Calculated properties

Q: What does PBEsol give for Zn<sub>2</sub>Cd<sub>5</sub>SSe<sub>6</sub> (space group R3m, #160)?
A: The lattice constant a is 4.175 Å, the lattice constant c is 72.12 Å, the density is 5.485 g/cm³, the mean distance to the nearest neighbour is 2.526 Å, the shortest distance from S to its first shell of neighbours is 2.512 Å and the longest distance from S to its first shell of neighbours is 2.541 Å.

Task: estimate the PBE result for GaAl3Sb2As2 (space group Amm2).
Answer: energy of formation -0.28 eV/atom

Task: estimate the LDA result for HfN (space group P6<sub>3</sub>/mmc, #194) (P63/mmc symmetry prior to optimization) (remark: doubtful: it includes the strain energy of another functional's geometry).
Answer: energy of formation -2.23 eV/atom
When HfN (NaCl type, Fm-3m) is measured, the formation enthalpy is -369.4 kJ/mol.

Task: estimate the Stillinger-Weber (force field) result for CdHgZnS3 (space group P3m1) (+2% biaxial strain in the (0001) plane).
Answer: lowest optical phonon at the zone centre (negative if imaginary) 57.91 cm⁻¹